| Compound | Symmetry | Functional | Result |
|---|---|---|---|
| Nb₄SbS₈ | #194 | r²SCAN | unscreened Drude plasma energy 1.98 eV; minimum Drude plasma frequency over polarization directions 0.60 eV; energy of the lowest-lying plasmon 20.68 eV; opaque-surface solar absorptance α_sol 64 %; visible light transmittance of a 10 nm film 37 %; spectral extent of optical hyperbolicity 0.19 eV |
| Ga₈Ge | #69 | r²SCAN | DOS(E_F) 0.39 per eV per atom |
| ThPtAl | #189 | r²SCAN | elastic constant C11 177 GPa; elastic constant C12 75.1 GPa; elastic constant C13 115 GPa; elastic constant C33 224 GPa; elastic constant C44 59.1 GPa |
| Cs3SrMn2Cl9 | P-3m1 | r²SCAN+U+rVV10 | formation energy -2.19 eV/atom |
| FrZnVP6O18 | P1 | r²SCAN+U | valence band edge splitting ΔE_v between spin channels 1.15 eV; onset of opposite-spin states above the bottom of the conduction band 1.24 eV |
| AuGa5Te8 | C2 | r²SCAN+rVV10 | hole effective mass at 2 degrees from the direction perpendicular to the bc plane 0.27 m₀; hole effective mass along [010] 0.69 m₀; m* of holes at 2° from the c-axis 1.2 m₀ |
| Mg₃NiPt₂In₃ | #189 | r²SCAN | bulk modulus K 95 GPa |
| CoTa₄Te₄ | #55 | r²SCAN+rVV10 | shortest Co–Co distance 2.38 Å; nearest-neighbour Co–Ta distance 2.57 Å; nearest-neighbour Ta–Te distance 2.84 Å |